{"formula": "rhombohedral CoF₆Sn", "sg": "R3̄, rhombohedral", "xc": "PBEsol", "bulk modulus [GPa]": 24}